clean RuAl(110) surface with an adsorbed Sb_3 cluster, most stable isomer lying flat on the surface by DFT-PBEsol → r_min(Sb-Sb) within the cluster 3.26 angstrom, min. distance to a surface ruthenium atom 2.54 angstrom, net Bader charge of the cluster 0.05 e, net Hirshfeld spin moment of the cluster 0.0 Bohr magnetons, binding energy of the cluster to the surface, relative to the free cluster in the same frozen geometry (positive if bound) 10.94 eV